DFT results

formula  symmetry  case  method  remark  result
dysprosium vanadate (001) surface  I4₁/a  film thickness 5.6 Å  r²SCAN+SOC  doubtful: it includes the strain energy of another functional's geometry  E_surf 0.6 J/m^2
cubic rubidium cadmium fluoride  Pm3̄m  -  PET-MAD-S 1.6 (machine-learned potential)  -  volume per atom 17 Å^3/atom
In1 N1 Ti3 (010) surface  C2/m  film thickness 6.2 Å  HSE06  doubtful: it includes the strain energy of another functional's geometry  E_surf 1.7 J/m^2
As1 Ba1 H1 Mg1  P4/nmm  neutral native H interstitial (Hᵢ), 32 atoms per supercell  HSE06  doubtful  calculated largest eigenvalue gap in the neighborhood of the Fermi level 0.792 eV
Ag4SbAs3Se4  Pm  -  PBEsol  -  density of states within about 0.4 eV of the Fermi energy 0.147 states/eV per atom; mixing energy relative to AgSbSe and AgAsSe in the Pnma structure -0.911 meV/atom
Hg2 Mg1 Te3  Cm  Se substitutional on Te (SeTe) (next to 2 Hg and 2 Mg), 1 out of 18  PBEsol  -  substitutional energy -0.4 eV
YSc2InN4  C2/m  -  WC  -  mh* (harmonic average over directions) 0.561 m0
Cd1 Mg1 Se3 Zn1  P3m1  neutral Se vacancy (VSe) (next to 3 Cd and 1 Zn), 48-atom supercell, elemental reference states  r²SCAN+SOC  doubtful: it includes the strain energy of another functional's geometry  E_form 2.9 eV
ScTaRuFe  F-43m  -  PBEsol  -  unit-cell edge length a 6.190 Å; volumetric mass density 10.72 g/cm³; ⟨dNN⟩ 2.680 Å; shortest interatomic distance 2.680 Å
Pt1 Se6 Sn2  P3̄1m  -  LDA  -  calculated largest eigenvalue gap in the neighborhood of the Fermi level 0.781 eV; calculated E_gap (HOMO-LUMO) 0.781 eV
tetragonal barium peroxide (100) surface  -  film thickness 20.8 Å  HSE12  -  calculated bandgap 3.4 eV
ZrPdNiSn  F-43m  neutral Zr vacancy, 32-atom cell, from the pure elements  r2SCAN  -  E_form 2.4 eV
TiTaNiAu  P4mm  (110) surface, 6.7 Å film  HISS  -  calculated bandgap 0.0 eV
Co1 Mn5 (101̄0) surface  P6̄2m  film thickness 11.1 Å  PBEsol+DMFT  -  largest local d moment surviving at long times in the paramagnet 3.474 Bohr magnetons; max. instantaneous d moment 3.642 Bohr magnetons
Ag1 Au3 O6  P1  -  LDA  -  calculated bandgap 0.5 eV
B1 Ce1 Pt2 Rh1  P4/mmm  -  r2SCAN  -  magnetic moment 0.1 μ_B/atom
Ba2 F6 Pb1 (001) surface  Immm  film thickness 19.2 Å  HISS  -  calculated bandgap 6.2 eV
Hf2VSnS8  P2/m  -  vdW-DF-C09  -  density of states within about 0.4 eV of the Fermi energy 0.326 states/eV per atom; spin polarization P close to the Fermi level 74.81 %; largest local magnetic moment (spin contribution) 1.087 Bohr magnetons
Ba2 In1 O6 Re1  Fm3̄m  Cd substitutional on In (CdIn), 1 out of 4  PBEsol  -  unit-cell edge length a 8.225 Å; average of the 6 shortest interatomic distances from the doping site 2.214 Å; change in cell volume per atom 0.775 %
Cu1 Rh2 Sr3  R3̄c  neutral Rh vacancy (VRh), 24-atom supercell, elemental reference states  vdW-DF-cx  doubtful: it includes the strain energy of another functional's geometry  E_form 0.6 eV
B1 Ir6 Zr2  P4/mmm  Sc substitutional on Zr (ScZr), 1 out of 8  HISS  -  density of states within about 0.4 eV of the Fermi energy 0.238 states/eV per atom
As3 Y5  P6₃/mcm  Sr substitutional on Y (SrY) (15-fold site), 1 out of 20  HSE06  -  density of states within about 0.4 eV of the Fermi energy 0.573 states/eV per atom
Al3 Fe1 Si2 Y3  P6̄2m  -  PBEsol  -  density of states within about 0.4 eV of the Fermi energy 0.522 states/eV per atom
As1 S2 Y3 (101̄0) surface  P3̄m1  film thickness 13.6 Å  PBEsol  -  work function φ 3.4 eV